BaSnO₃ perovskite, sp. gr. I4/mcm, zero applied stress, pseudo-cubic basis with c ≥ b ≥ a by PBEsol (remark: the same calculation in r2SCAN+rVV10 missed its lab check; its symmetry isn't settled; the gap is narrow, which makes responses unsure) -> fractional soft-mode contribution to ε_ion along a 0.38, soft-mode fraction of the ionic dielectric tensor component ε_ion,bb 0.38, relative contribution of the soft mode to the lattice dielectric constant along c 0.36